Calculated properties

crystal & space group & system & method & result \\
\hline
tetragonal Mg$_3$O$_7$Zr$_2$ & I4/mmm, no. 139 & - & HSE06 & calculated band gap 2.02 eV \\
Cu2HgSiSeS3 & Pmn21 & - & HSE06 & calculated band gap 1.50 eV \\
tetragonal S$_{19}$Y$_{10}$ & P4$_2$/n, no. 86 & - & r2SCAN+rVV10 & energy of formation -2.11 eV per atom \\
Ca2Pd2Pb & Fdd2 & no spin & r2SCAN & density 7.02 g/cm³; cohesive energy 3.74 eV/atom; states at Fermi level 0.18 per eV per atom \\
Sr2Hf7O16 & R-3 & (11-23) surface & r2SCAN & surface energy 1.00 J/m² \\
hexagonal Ho$_3$Sb$_3$Zr$_2$ & P6$_3$/mcm, no. 193 & - & r2SCAN+rVV10 & energy of formation -1.04 eV per atom \\
MnWO₄ (manganese tungstate) & P2/c, monoclinic & - & r2SCAN+U & overpotential of oxygen evolution 0.95 V; free energy of the step from OH to O 2.18 eV; free energy of adsorbed OH 1.19 eV; distance from 1.6 eV of the free energy of the step from OH to O 0.58 eV \\
TaCuAl & Amm2 & - & r2SCAN & energy of formation -0.29 eV per atom \\